Computed values

compound & case & theory & remark & size of the largest atomic moment that opposes the main one (in its PAW sphere) [μB] & size of the largest atomic moment (in its PAW sphere) [μB] \\
\hline
one Ar atom on free-standing monolayer 1H-MoS2 with a hole of one ring (three Mo and three S columns) & in its physisorption well & r2SCAN+rVV10 & - & 0.37 & 0.38 \\
one Ar atom on suspended 1H-WSe2 monolayer with a closest-spaced top–bottom pair of Se vacancies & at the transition state for passing through & RPBE-D3(0) on r2SCAN+rVV10 geometries & bonds of the sheet break open; new bonds form within the sheet & 0.23 & 0.23 \\
one H2O molecule on free-standing graphene with a hexavacancy formed by removing one six-membered ring & in its physisorption well & RPBE-D3(0) on r2SCAN+rVV10 geometries & the molecule can also react with the sheet & 0.52 & 0.52 \\